Computed values

crystal; case; method; remark; result
a-Si3N4 with 4.3 NH2/nm² and 4.3 NH/nm²; "reaction RuO4 → RuO4* (in which the surface's Si-N bond parts) at a full inhibitor layer of butyltrihydroxysilane (bound by Si(nBu)(OH)3 + NH2* → SiC4H11O3* + NH3; 3.4 per nm²), 10 Pa gas pressure, 1.16 nm² cell"; transition-state theory on r2SCAN+rVV10; "not checked against measurements; a structure isn't fully relaxed; from a constrained structure, not a true saddle; its edge-sharing tetrahedra may be unusually reactive; its electronic state is in doubt; one patch of a glass that a learned potential made; the final products' energy is unknown; the slab has a lower form; with estimated vibrations"; "log10 of the net rate per site in s⁻¹, ignoring competing reactions (150 °C) -29.9; log10 of the net rate per site in s⁻¹, ignoring competing reactions (250 °C) -23.9; log10 of the net rate per site in s⁻¹, ignoring competing reactions (350 °C) -19.8"
bare Ru(0001); "reaction Hf(MeCp)2Me(OMe) → C14H19HfO* + H* (by C-H scission; Hf(MeCp)2Me(OMe) = methoxo(methyl)bis(methylcyclopentadienyl)hafnium) at a full inhibitor layer of aniline (bound by aniline → C6H6N* + ½ H2; 1.9 per nm²), 1.57 nm² cell, gas at 10 Pa"; transition-state theory on optB88-vdW//r2SCAN+rVV10; "not checked against measurements; assumes that the H is carried off; with estimated vibrations"; "log10 of the net rate per site in s⁻¹, ignoring competing reactions (150 °C) 2.1; log10 of the net rate per site in s⁻¹, ignoring competing reactions (250 °C) 0.8; log10 of the net rate per site in s⁻¹, ignoring competing reactions (350 °C) 0.0"
clean molybdenum (110) surface; "reaction [C2H5O]* + Mo(NtBu)2(NMe2)2 → NMe2* + [C2H5O]Mo(NtBu)2(NMe2) (Mo(NtBu)2(NMe2)2 = bis(tert-butylimido)bis(dimethylamido)molybdenum) at a full inhibitor layer of ethanol (bound by EtOH → C2H5O* + ½ H2; 5.9 per nm²), 10 Pa gas pressure, 1.54 nm² cell"; transition-state theory on rev-vdW-DF2//r2SCAN+rVV10; "not checked against measurements; from a constrained structure, not a true saddle; the separated products may be too high; with estimated vibrations"; "log10 of the net rate per site in s⁻¹, ignoring competing reactions (150 °C) -21.5; log10 of the net rate per site in s⁻¹, ignoring competing reactions (250 °C) -18.7; log10 of the net rate per site in s⁻¹, ignoring competing reactions (350 °C) -16.7"
amorphous HfO2 with 6.7 OH per 100 Å² of surface; "reaction SiMe2(tBu)(NMe2) → SiMe2(tBu)* + NMe2* (with further changes of bonds; SiMe2(tBu)(NMe2) = (tert-butyl)(dimethylamino)dimethylsilane), 10 Pa gas pressure, 1.19 nm² cell"; transition-state theory on optB88-vdW//r2SCAN+rVV10; "r2SCAN+rVV10 missed its lab check on sticking probabilities; a lower path may exist; one patch of a glass that a learned potential made; other bonds change too; with estimated vibrations"; "log10 of the net rate per site in s⁻¹, ignoring competing reactions (150 °C) -15.6; log10 of the net rate per site in s⁻¹, ignoring competing reactions (250 °C) -13.4; log10 of the net rate per site in s⁻¹, ignoring competing reactions (350 °C) -11.9; log10 of the net rate per site in s⁻¹, ignoring competing reactions (450 °C) -10.9"
amorphous SiO2 with 4.1 F per nm²; reaction Mo(CO)6 → Mo(CO)5* + CO, 1.45 nm² cell, gas at 10 Pa; transition-state theory on optB88-vdW//r2SCAN+rVV10; "r2SCAN+rVV10 missed its lab check on sticking probabilities; one patch of a glass that a learned potential made; the saddle may be that of another motion; the slab has a lower form"; "log10 of the net rate per site in s⁻¹, ignoring competing reactions (150 °C) -8.7; log10 of the net rate per site in s⁻¹, ignoring competing reactions (250 °C) -6.8; log10 of the net rate per site in s⁻¹, ignoring competing reactions (350 °C) -5.5; log10 of the net rate per site in s⁻¹, ignoring competing reactions (450 °C) -4.6"
bare TiN(100); "reaction CH3S* → CH3* + S* at a full inhibitor layer of methanethiol (bound by MeSH → CH3S* + ½ H2; 6.2 per nm²), 1.78 nm² cell"; transition-state theory on rev-vdW-DF2//r2SCAN+rVV10; "r2SCAN+rVV10 missed its lab check on layers' densities and losses; the product can fall back, so it assumes a further step that takes 1 s; the products may lie far above their lowest places"; "log10 of the net rate per site in s⁻¹, ignoring competing reactions (150 °C) -13.6; log10 of the net rate per site in s⁻¹, ignoring competing reactions (250 °C) -11.0; log10 of the net rate per site in s⁻¹, ignoring competing reactions (350 °C) -9.3; log10 of the net rate per site in s⁻¹, ignoring competing reactions (450 °C) -8.0"
amorphous Ta2O5 with 4.7 OH per 100 Å² of surface; "reaction C5H13O3Si* + H2O → C5H14O3Si + OH* at a full inhibitor layer of trimethoxy(propyl)silane (bound by Si(nPr)(OMe)3 + H* → SiC5H13O2* + CH4O; 1.6 per nm²), 10 Pa gas pressure, 1.27 nm² cell"; transition-state theory on optB88-vdW//r2SCAN+rVV10; "r2SCAN+rVV10 missed its lab check on layers' densities and losses; one patch of a glass that a learned potential made; the loss may only thin the layer; the slab has a lower form"; "log10 of the net rate per site in s⁻¹, ignoring competing reactions (150 °C) -10.0; log10 of the net rate per site in s⁻¹, ignoring competing reactions (250 °C) -6.2; log10 of the net rate per site in s⁻¹, ignoring competing reactions (350 °C) -4.0; log10 of the net rate per site in s⁻¹, ignoring competing reactions (450 °C) -3.1"
amorphous MoO3 with 4.1 OH/nm² (model of the native oxide on Mo); "reaction O-H* + Hf(NMe2)4 → O-Hf(NMe2)3* + HNMe2 (Hf(NMe2)4 = tetrakis(dimethylamido)hafnium) at a full inhibitor layer of ethanol (bound by EtOH + OH* → C2H5O* + H2O; 3.4 per nm²), less one molecule per cell,, 10 Pa gas pressure, 1.46 nm² cell"; transition-state theory on r2SCAN+rVV10; "not checked against measurements; a structure isn't fully relaxed; from a constrained structure, not a true saddle; may be too low, as electrons probably enter the slab's coarsely sampled conduction band; one patch of a glass that a learned potential made; the true top may be higher; with estimated vibrations"; "log10 of the net rate per site in s⁻¹, ignoring competing reactions (150 °C) 4.1; log10 of the net rate per site in s⁻¹, ignoring competing reactions (250 °C) 4.1; log10 of the net rate per site in s⁻¹, ignoring competing reactions (350 °C) 4.0"
clean tungsten (110) surface; "reaction HfCl4 → HfCl3* + Cl* at a full inhibitor layer of diethyl disulfide (bound by Et2S2 → 2 C2H5S*; 2.7 per nm²), 10 Pa gas pressure, 1.48 nm² cell"; transition-state theory on r2SCAN+rVV10; "not checked against measurements; from a constrained structure, not a true saddle; the inhibitors move aside, over an unknown barrier; the product can fall back, so it assumes a further step that takes 1 s; the top may be a constrained point on the way into the layer; with estimated vibrations"; "log10 of the net rate per site in s⁻¹, ignoring competing reactions (150 °C) -7.4; log10 of the net rate per site in s⁻¹, ignoring competing reactions (250 °C) -8.7; log10 of the net rate per site in s⁻¹, ignoring competing reactions (350 °C) -9.5"
dimerized Si(100)-(2×1) surface saturated with one Cl atom per dimer atom; "reaction SiH3Me → SiH2Me* + H* (opening one of the surface's Si-Si bonds; SiH3Me = methylsilane), 10 Pa gas pressure, 1.18 nm² cell"; transition-state theory on r2SCAN+rVV10; "this method missed its lab check on sticking probabilities; a higher saddle may lie on the way; the product can fall back, so it assumes a further step that takes 1 s; with estimated vibrations"; "log10 of the net rate per site in s⁻¹, ignoring competing reactions (150 °C) -23.4; log10 of the net rate per site in s⁻¹, ignoring competing reactions (250 °C) -20.2; log10 of the net rate per site in s⁻¹, ignoring competing reactions (350 °C) -19.0; log10 of the net rate per site in s⁻¹, ignoring competing reactions (450 °C) -18.1"
amorphous Al2O3 with 7.2 OH per 100 Å² of surface; "reaction C3H7Cl2Si* + H2 → C3H8Cl2Si + H* at a full inhibitor layer of trichloro(propyl)silane (bound by Si(nPr)Cl3 + H* → SiC3H7Cl2* + HCl; 2.7 per nm²), 10 Pa gas pressure, 1.11 nm² cell"; transition-state theory on optB88-vdW//r2SCAN+rVV10; "r2SCAN+rVV10 missed its lab check on layers' densities and losses; a higher saddle may lie on the way; one patch of a glass that a learned potential made; other bonds change too; the loss may only thin the layer; the slab has a lower form"; "log10 of the net rate per site in s⁻¹, ignoring competing reactions (150 °C) -22.6; log10 of the net rate per site in s⁻¹, ignoring competing reactions (250 °C) -17.8; log10 of the net rate per site in s⁻¹, ignoring competing reactions (350 °C) -14.6; log10 of the net rate per site in s⁻¹, ignoring competing reactions (450 °C) -12.2"
clean copper (111) surface; "reaction Hf(NEtMe)4 → C12H31HfN4* + H* (by C-H scission; Hf(NEtMe)4 = tetrakis(ethylmethylamido)hafnium) at a full inhibitor layer of acetic acid (bound by AcOH → C2H3O2* + ½ H2; 6.7 per nm²), 10 Pa gas pressure, 1.48 nm² cell"; transition-state theory on optB88-vdW//r2SCAN+rVV10; "not checked against measurements; a product has no bond to the surface, and might desorb; assumes that the H is carried off; the inhibitors move aside, over an unknown barrier; with estimated vibrations"; "log10 of the net rate per site in s⁻¹, ignoring competing reactions (150 °C) -24.7; log10 of the net rate per site in s⁻¹, ignoring competing reactions (250 °C) -20.8; log10 of the net rate per site in s⁻¹, ignoring competing reactions (350 °C) -18.1"
clean C54-TiSi2(001); "reaction MoCl5 → MoCl4* + Cl* at a full inhibitor layer of aniline (bound by aniline → C6H6N* + H*; 4.5 per nm²), less one molecule per cell,, 10 Pa gas pressure, 1.57 nm² cell"; transition-state theory on r2SCAN+rVV10; "not checked against measurements; from a constrained structure, not a true saddle; the inhibitors move aside, over an unknown barrier; the product can fall back, so it assumes a further step that takes 1 s; the slab has a lower form; with estimated vibrations"; "log10 of the net rate per site in s⁻¹, ignoring competing reactions (250 °C) 3.6; log10 of the net rate per site in s⁻¹, ignoring competing reactions (400 °C) 3.2; log10 of the net rate per site in s⁻¹, ignoring competing reactions (550 °C) 1.5"